1. Ta2N in P-3m1, ruthenium atoms randomly occupying tantalum lattice sites, c = 12.1/100 per lattice site, or 18% relative to Ta sites only: GGA-PBEsol ρ_calc 14.8 g/cm^3, volumetric strain with respect to the ideal crystal with an equal number of sites (error bar of at least 0.5 percentage points) -2.0 %
2. NiSi in Pnma, niobium atoms randomly occupying nickel lattice sites, c = 12.0/100 per lattice site, or 24% relative to Ni sites only: GGA-PBEsol (remark: the lattice partly rebuilt itself on relaxing; a cell changed shape, which a film might not allow; not fully relaxed) ρ_calc 6.09 g/cm^3, volumetric strain with respect to the ideal crystal with an equal number of sites (error bar of at least 0.5 percentage points) 9.5 %
3. solid Co(C10H16BN4)2 (C10H16BN4 has SMILES Cc1cc(C)n([BH2-]n2nc(C)cc2C)n1), crystalline molecular solid, P21/c symmetry, primitive-cell Z = 4: rev-vdW-DF2 D_calc 1.373 g/cm^3, unique-axis lattice constant 13.837 Å
4. NiAl in Pm-3m, tantalum atoms randomly occupying aluminum lattice sites, 2.8 per 100 lattice sites, i.e. 6% of the Al sublattice, ferromagnetic initialization: GGA-PBEsol ρ_calc 6.60 g/cm^3, volumetric strain with respect to the ideal crystal with an equal number of sites (error bar of at least 0.5 percentage points) 1.8 %
5. solid Ti(C10H18N2P)3 (C10H18N2P has SMILES CC(C)(C)c1n[n-]c(C(C)(C)C)p1), molecular crystal, space group P-1, 2 formula units per primitive cell, an ordered model of a disordered crystal: rev-vdW-DF2 D_calc 1.154 g/cm^3
6. solid Rh(C9H15O2)3 (C9H15O2 has SMILES CCCCC(C(C)=O)=C(C)[O-]), molecular crystal, space group P-1, 2 formula units per primitive cell, hypothetical packing copied from the Co analogue: rev-vdW-DF2 D_calc 1.402 g/cm^3
7. TiSi2 in Fddd, chlorine atoms randomly occupying silicon lattice sites, c = 2.9/100 per lattice site, or 4% relative to Si sites only: GGA-PBEsol ρ_calc 4.18 g/cm^3, volumetric strain with respect to the ideal crystal with an equal number of sites (error bar of at least 0.5 percentage points) 0.6 %
8. Al3Sc in Pm-3m, antimony atoms randomly occupying aluminum lattice sites, c = 12.0/100 per lattice site, or 16% relative to Al sites only: GGA-PBEsol ρ_calc 3.93 g/cm^3, volumetric strain with respect to the ideal crystal with an equal number of sites (error bar of at least 0.5 percentage points) 7.0 %
9. solid Er(C2H12B2N)3(thf) (C2H12B2N has SMILES [BH3-][N+]([BH3-])(C)C), molecular crystal, space group Pca21, 8 formula units per primitive cell, an ordered model of a disordered crystal: rev-vdW-DF2 D_calc 1.370 g/cm^3, shortest cell axis length 10.214 Å, median of the three unit-cell edge lengths 20.248 Å, lattice constant along the longest cell axis 21.317 Å
10. Mo in Im-3m, tungsten atoms randomly occupying molybdenum lattice sites, c = 25.0/100 per lattice site: GGA-PBEsol ρ_calc 12.8 g/cm^3, volumetric strain with respect to the ideal crystal with an equal number of sites (error bar of at least 0.5 percentage points) 0.6 %
11. charge-compensated Na-doped tetragonal Hf0.5Zr0.5O2 (P42/nmc) with Na on 6.25% of cation sites and vacancies on 4.69% of O sites, zero stress, one Hf15Zr15Na2O61 special quasirandom structure (SQS): r²SCAN+rVV10 (remark: the tetragonal cell is distorted, and is tetragonal only on average) mass density ρ 7.914 g/cm^3, effective polar phonon frequency ω_eff 245 cm⁻¹
12. Mg/Ta co-doped tetragonal Hf0.5Zr0.5O2 (P42/nmc) with 6.25% Mg and 12.5% Ta on the cation sites, zero stress, one Hf13Zr13Ta4Mg2O64 special quasirandom structure (SQS): r²SCAN+rVV10 (remark: the tetragonal cell is distorted, and is tetragonal only on average) mass density ρ 8.325 g/cm^3, effective polar phonon frequency ω_eff 210 cm⁻¹
13. charge-compensated Sc-doped tetragonal ZrO2 (P42/nmc) with Sc on 12.5% of cation sites and vacancies on 3.12% of O sites, epitaxially strained to the (111) plane of the polar phase at -2% biaxial strain, in its own lowest-energy orientation, single Zr28Sc4O62 SQS: r²SCAN+rVV10 mass density ρ 5.845 g/cm^3, effective polar phonon frequency ω_eff 255 cm⁻¹
14. solid Ti2(dmap)2(OiPr)6, molecular crystal, space group P-1, 2 formula units per primitive cell, hypothetical packing copied from the Zr analogue, an ordered model of a disordered crystal: rev-vdW-DF2 D_calc 1.227 g/cm^3
15. wurtzite ZnO with Co on 4.17% of the cation sites, stress-free, one quasi-random Zn46Co2O48 cell: r²SCAN+rVV10 mass density ρ 5.753 g/cm^3
16. RuAl in Pm-3m, chemical (antisite) disorder, chemical long-range order 0.75 (1 ordered, 0 random), spin-polarized from a ferromagnetic start: GGA-PBEsol ρ_calc 7.91 g/cm^3, volumetric strain with respect to the ideal crystal with an equal number of sites (error bar of at least 0.5 percentage points) 1.9 %
17. Tb-substituted m-phase Hf0.5Zr0.5O2 (P21/c) with a Tb cation fraction of 6.25% and a compensating O-vacancy fraction of 1.56%, zero stress, one Hf15Zr15Tb2O63 special quasirandom structure (SQS): r²SCAN+rVV10 mass density ρ 7.919 g/cm^3, effective polar phonon frequency ω_eff 343 cm⁻¹
18. solid Ga(C19H36N3)Cl2 (C19H36N3 has SMILES CC(C)N(C(=NC1CCCCC1)[N-]C1CCCCC1)C(C)C), molecular crystal, space group C2/c, 2 formula units per primitive cell, hypothetical packing copied from the Al analogue: rev-vdW-DF2 D_calc 1.332 g/cm^3, unique-axis lattice constant 10.205 Å
19. Ba/W co-doped tetragonal HfO2 (P42/nmc) with 3.12% Ba and 3.12% W on the cation sites, zero stress, one Hf30BaWO64 special quasirandom structure (SQS): r²SCAN+rVV10 (remark: the tetragonal cell is distorted, and is tetragonal only on average) mass density ρ 10.320 g/cm^3, effective polar phonon frequency ω_eff 225 cm⁻¹